| Compound | Symmetry | Method | Result |
|---|---|---|---|
| Be$_2$CdTe$_4$Zn | Pm | r²SCAN | density 5.455 g/cm³; mean distance to the nearest neighbour 2.517 Å; lattice constant a 5.996 Å; lattice constant b 4.207 Å; lattice constant c 8.524 Å; β of the conventional cell 90.01 ° |
| MoRu | P4/nmm | r²SCAN | density 10.94 g/cm³; mean distance to the nearest neighbour 2.560 Å; lattice constant a 3.162 Å; lattice constant c 5.984 Å; mean distance from the Mo site to its 8 nearest neighbours 2.680 Å |
| Cu$_2$Se$_3$Zr | C2/m | r²SCAN | density 5.937 g/cm³; mean distance to the nearest neighbour 2.442 Å; lattice constant a 19.28 Å; lattice constant b 3.879 Å; lattice constant c 6.865 Å; β of the conventional cell 97.21 ° |
| VAu7 | Fm-3m | r²SCAN | density 17.09 g/cm³; mean distance to the nearest neighbour 2.906 Å; lattice constant a 8.220 Å; mean distance from the Au site to its 12 nearest neighbours 2.906 Å |